| Compound | Symmetry | Theory | Remark | Result |
|---|---|---|---|---|
| BaAgSn₃ | I4mm, tetragonal | r2SCAN | - | density 6.878 g/cm³; mean distance to the nearest neighbour 2.984 Å; lattice constant a 5.048 Å; lattice constant c 11.39 Å; mean distance from the Ag site to its 5 nearest neighbours 2.813 Å |
| Ag₄Zn₂InGa | Cmmm, orthorhombic | PET-OMat-S (machine-learned potential) | without LO-TO splitting | highest zone-center phonon frequency 156 cm-1 |
| NbVRuC | P-6m2, hexagonal | r2SCAN+SOC | - | density of states within about 0.2 eV of the Fermi level 0.673 states/eV per atom |
| HfNbWC₂ | R3m, rhombohedral | PBEsol | - | elastic constant C33 481.1 GPa; elastic constant C44 143.7 GPa; Drude plasma energy (mean over directions) 4.283 eV; Drude plasma energy (in the basal plane) 4.189 eV; Drude plasma energy (along c) 4.466 eV; resistivity times mean free path, ρλ (mean over directions) 16.06 10⁻¹⁶ Ω m² |